DFT results

hydroxylated α-Al2O3(0001), with 15.3 bridging OH per nm², etch step *Al + *OH + HF(g) + NH3(g) → *Al-F + H2O(g) + NH3(g) (HF turning OH into H2O, with NH3 as the proton's relay), 1.37 nm² cell / HSE06-D3(BJ)//r2SCAN+rVV10 (remark: not checked against measurements; a better way to the gas may need less; a lower path may exist; a surface atom is also pulled from its site) / Ea,overall (largest rise from any state to a later one, incl. desorption) 2.98 eV
pristine Cu(111), reaction Ru(chd)(CO)3 → RuC8H7O2* + H* + CO* (in which further bonds part too; Ru(chd)(CO)3 = tricarbonyl(1,3-cyclohexadiene)ruthenium), 0.88 nm² cell / r2SCAN+rVV10 (remark: this method missed its lab check on barriers) / apparent activation energy relative to the separated reactants -0.02 eV
added Ag atom in a-Ta₅₀C₂₅N₂₅, relaxed from the largest voids, mean over sites / PBEsol on r2SCAN geometries (remark: the same calculation in r2SCAN missed its lab check; a learned potential made the glass; the glass settled further at some sites; single hops understate the barrier to diffusion) / migration barrier of the lowest-energy single hop, relative to its starting site 1.85 eV / formation energy of the saddle-point configuration of the lowest-barrier hop, with μ_Ag = E(bulk Ag) 3.49 eV
dissociation of adsorbed SiH₂ into adsorbed SiH and adsorbed H on the Ru/Si-terminated (110) surface of CsCl-type RuSi / r2SCAN+rVV10//rev-vdW-DF2 (remark: the same calculation in rev-vdW-DF2 missed its lab check) / transition-state energy relative to the adsorbed reactant 0.43 eV
H abstraction from AlH(N(CH₃)₃)* by the Ni(111) surface giving Al(N(CH₃)₃)* + H* / RPBE//rev-vdW-DF2 (remark: this method puts whole depositions too far uphill) / reaction energy relative to isolated adsorbed species, without coadsorbate interactions -0.28 eV
a-HfO₂ slab with 6.7 surface OH per nm², reaction O-H* + Hf(NMe2)4 → O-Hf(NMe2)3* + HNMe2 (Hf(NMe2)4 = tetrakis(dimethylamido)hafnium) at a full inhibitor layer of methanethiol (bound by MeSH + OH* → CH3S* + H2O; 3.3 per nm²), 1.19 nm² cell / rev-vdW-DF2//r2SCAN+rVV10 (remark: not checked against measurements; from a constrained structure, not a true saddle; one patch of a glass that a learned potential made) / apparent activation energy relative to the separated reactants -1.05 eV / ETS(inhibited) − ETS(uninhibited), each at its best site 0.62 eV
3C-silicon carbide, point defect Ti_C / r2SCAN with HSE06 band edges (remark: a lower state may be missing; this method missed its lab check) / lowest stable charge state 0.00 e
β-silicon nitride, point defect Tiᵢ, net spin 1 μB at charge -1 and 0 μB at charge -2 / HISS (remark: one charge is never the lowest (negative U); a lower electronic state was found; such values missed their lab check) / vertical photoionisation energy for electron release from charge state -2 2.38 eV / vertical emission energy for radiative hole capture at charge state -2 4.24 eV
SiCl₄ on hydroxylated β-Ga₂O₃(010) with 5.8 nm⁻² terminal and 5.8 nm⁻² bridging OH, coverage 0.73 per nm², intact / RPA+rSE@PBEsol//r2SCAN+rVV10 (remark: not checked against measurements; at best metastable, as a reacted form is lower in r2SCAN+rVV10; a bond of the surface opens) / binding energy to the surface (negative if bound) -1.09 eV
reaction CH₃CH₂C(a) → CH₃CHC(a) + H(a) on PtSi(011), Si termination, b < a < c axis convention / harmonic transition-state theory on RPBE//rev-vdW-DF2 (remark: the surface itself rearranges) / log10 kf(200 °C) in s⁻¹ 5.1 / log10 kf(300 °C) in s⁻¹ 6.4 / log10 kf(400 °C) in s⁻¹ 7.4 / log10 of the reverse rate constant in s⁻¹ at 300 °C, per site at unit coverages 0.7
the gas-phase reaction Ti(OMe)4 + H2 → TiH(OMe)3 + MeOH / transition-state theory on CCSD(T)//PBE0-D3(BJ) (remark: not checked against measurements) / log10 of the pseudo-first-order rate constant in s⁻¹ at 100 Pa of co-reactant and 200 °C -11.9 / log10 of the pseudo-first-order rate constant in s⁻¹ at 100 Pa of co-reactant and 300 °C -9.1 / log10 of the pseudo-first-order rate constant in s⁻¹ at 100 Pa of co-reactant and 400 °C -7.1
N-doped SiGe (F-43m, 2.2×10²⁰ cm⁻³, 0.926% of Si sites substituted), ordered alloy, periodic array of neutral dopants, at the undoped r2SCAN lattice, site symmetry -43m / r²SCAN (remark: not checked against measurements) / mean radius R1 of the first coordination shell of N 2.131 Å / off-site displacement of the nitrogen atom 0.00 Å / total magnetic moment per dopant 0.57 μB / mean NN distance dNN of the replaced atom (undoped host) 2.402 Å
CH₃C(O)₂CHC(CH₃)O adsorbed on the Mo (110) facet / rev-vdW-DF2 / Bader charge on the adsorbate (net) -2.34 e / adsorption-induced work function change at a coverage of one adsorbate per 1.12 nm² -0.70 eV / highest harmonic wavenumber of the adsorbate 3037 cm-1
TiN(100) (clean surface), full inhibitor layer of benzotriazole (bound by benzotriazole → C6H4N3* + ½ H2), 1.78 nm² cell, 5.0 molecules per nm² / r2SCAN+rVV10 (remark: its electronic state is in doubt) / mean d_N-Ti at the adsorbate-surface interface 2.17 Å / mean fragment charge (Bader) for the largest adsorbed piece of a molecule -0.67 e / shift in the slab cell's dipole moment on inhibitor coverage, relative to the uninhibited surface (positive end towards vacuum counted as positive) -1.05 e Å
amorphous InGaZnO₄ with a low mass density of 5.24 g cm⁻³, O atom (neighbours Zn at 1.84 Å (which has 4 O), In at 2.09 Å (5 O), In at 2.14 Å (5 O); 2.79 Å from the defect) at an O vacancy (charge +2; the missing O was bonded to 1 Ga and 3 Zn; nearest metals Zn at 1.8 Å, Ga at 2.0 Å, Zn at 2.8 Å, Zn at 2.8 Å and In at 3.5 Å), 1 eV broadening, energy scale calibrated to ZnO's measured peak / r2SCAN with half a core hole (remark: such values missed their lab check; a learned potential made the glass; includes a lasting rearrangement of the glass) / onset energy of the oxygen K-edge NEXAFS spectrum at the 0.25 Mb level 531.41 eV / O K-edge absorption centroid position in the 528–548 eV window 538.78 eV / energy position of peak 1 of 5 in the O K-edge X-ray absorption near-edge structure 533.2 eV / E_peak (O K-edge XAS, 2nd of 5 peaks) 534.9 eV / hν at O K-edge XAS peak 3 of 5 537.4 eV / O K-edge XANES peak energy (peak 4 of 5) 544.4 eV
IrZr (Cmcm, orthorhombic), (001) top surface, current along [100], single crystal with fully diffuse surfaces / r2SCAN + a Boltzmann size-effect model (remark: not checked against measurements; its bulk resistivity comes from a calculation that missed its lab check) / ρ(295 K) of a square wire, w = h = 5 nm 14.3 μΩ-cm / ρ(295 K) of a square wire, w = h = 10 nm 11.1 μΩ-cm / ρ(295 K) of a square wire, w = h = 20 nm 9.32 μΩ-cm